DFT results

Within r²SCAN+rVV10, the etch step (*Si)2(*SiF)SiF + HF(g) → (*Si)(*SiF)SiF2 + *SiH (HF breaking the Si-Si back bond; biaxially strained by -2%) on Si(100)-(2×1), with one F on each dimer atom (1.14 nm² cell) (remark: not checked against measurements) is found to have a reactant adsorption energy (negative if bound) of -0.42 eV and a reaction energy ΔE_r (product relative to isolated reactants) of -0.76 eV.
The ligand transfer F* + Hacac → acac* + HF, which hands acac to a top Si atom (originally bonded to 3 O and 1 F) on a-SiO2 with 4.1 F/nm² (cell area 1.45 nm²) was studied in ωB97M-V//r²SCAN+rVV10 (remark: not checked against measurements; one patch of a glass that a learned potential made), where its adsorption energy before reaction (negative if bound) equals -0.70 eV, its reaction energy from the separated reactants to the separated products equals 0.33 eV, its energy of reaction from the isolated reactants to the adsorbed products, without desorption equals 0.13 eV and its reaction energy of the product desorption step equals 0.20 eV.